Computed values

We ran r2SCAN+rVV10 on a top Y atom (originally bonded to 8 F) carrying 1 OCH3 (the surface has 1 F fewer) on YF3(010) (1.66 nm² cell) and found that its q$_{Bader}$(Y) is 2.41 e, its Σq_Bader over the ligands is -0.73 e, its outward displacement of the Y atom is 0.01 angstrom, its minimum bond length of the Y atom to the surface is 2.23 angstrom and its remaining surface coordination of the Y atom, ligands excluded is 7.